Crystal & Symmetry & Case & Method & Remark & Result \\
\hline
(0001) surface of β-Si3N4 covered with 6.0 F/nm² and 6.0 NH/nm² & - & ligand transfer F* + In(CH3)3 → CH3* + InF(CH3)2, which hands CH3 to a top Si atom (originally bonded to 3 N and 1 F), simulation cell with a 1.50 nm² cross-section parallel to the surface & RPBE//r2SCAN+rVV10 & r2SCAN+rVV10 missed its lab check on barriers; a higher saddle may lie on the way & activation energy E_a, referenced to the adsorbed state 2.25 eV; apparent activation barrier relative to the separated reactants 2.45 eV; reverse activation energy from the adsorbed products 1.90 eV; largest cumulative energy rise from any state to a later one on the reaction and desorption pathway 2.45 eV \\
gaseous MoOF2 & - & name: difluorooxomolybdenum & binary-encounter-Bethe (BEB) theory on G0W0 levels//ωB97X-D3(BJ) & not checked against measurements & ⟨σ_ion v⟩ for Maxwellian electrons at kT_e = 2 eV 1e-16 m³/s; ⟨σ_ion v⟩ for Maxwellian electrons at kT_e = 3 eV 9.6e-16 m³/s; ⟨σ_ion v⟩ for Maxwellian electrons at kT_e = 5 eV 7.4e-15 m³/s; ⟨σ_ion v⟩ for Maxwellian electrons at kT_e = 10 eV 4.5e-14 m³/s \\
α-quartz SiO2 & P3221 & Li_i–S_O center, μ_tot(q = +1) = 0 μB, μ_tot(q = 0) = 1 μB & r²SCAN & a lower electronic state was found; one charge is never the lowest (negative U); the pair isn't bound at some charges; such energies were too low in their lab check & vertical photoionization energy for electron emission from charge state 0 5.22 eV; photon energy of vertical emission on hole capture at charge 0, if radiative 1.39 eV \\
amorphous InGaZnO4 with an amorphous SiO2 overlayer & - & O atom (bonded to 3 Si at 1.76 to 1.81 Å; 4.7 Å from the defect's centre; 5.7 Å into the amorphous SiO2 from the other interface) at an O vacancy (charge +2; 3.0 Å into the amorphous SiO2 from the interface) in a stack & HSE06 ΔSCF & atoms' shifts narrowly missed their lab check; one small model of the interface; includes a wider rearrangement of the stack; atoms move off their sites; includes this model's interface dipole; not converged with the cell's size & O 1s binding energy shift relative to the average inside the defect-free amorphous InGaZnO4 4.61 eV \\
HfO2/SiO2 on Si0.5Ge0.5(001) pseudomorphically strained to Si & - & O atom (bonded to 1 Si at 1.56 Å and 1 Hf at 2.01 Å with an angle of 126°; 0.1 Å into the amorphous HfO2 from the SiO2/HfO2 interface nearest the channel's upper face) in a stack & HSE06 ΔSCF & atoms' shifts narrowly missed their lab check; one small model of the interface; the alloy is an ordered stand-in; includes this model's interface dipole & O 1s core-electron binding-energy shift ΔE_b against the interior average of the amorphous SiO2 on the top face of the channel -1.62 eV \\
antipolar o-HfO2 (Pbca) with 6.25% of cation sites occupied by Mg and 12.5% by Nb & - & unstressed, disorder represented by a single Hf26Nb4Mg2O64 quasirandom cell & HSE06 on r2SCAN+rVV10 geometries & not checked against measurements & ΔE relative to the polar Pca2_1 phase -5.5 meV per formula unit \\
the reaction AlH3* + CuI* → AlH3I* + Cu* on Al/Cu-terminated η2-CuAl(001) (axes b < c < a) & - & - & harmonic transition-state theory on rev-vdW-DF2 & this method missed its lab check on barriers & log10 of the forward reaction rate per site in s⁻¹ at unit coverages and 200 °C 4.2; log10 of the forward reaction rate per site in s⁻¹ at unit coverages and 300 °C 5.6; log10 of the forward reaction rate per site in s⁻¹ at unit coverages and 400 °C 6.5; log10 of the reverse rate coefficient in s⁻¹ per surface site at 300 °C, for unit coverages of the reacting species 9.0 \\
monoclinic HfO2 & P21/c & Sc_Hf–La_Hf center, charge -1, spin 1/2, about C1 symmetry, nucleus: O with 3 Hf at 2.04 to 2.13 Å, 4.88 Å from the atom with the most spin & r2SCAN on HSE06 geometries & this charge is never the stable one & ¹⁷O quadrupole coupling constant 0.53 MHz; net spin within the atom's Voronoi cell 0.020 electrons \\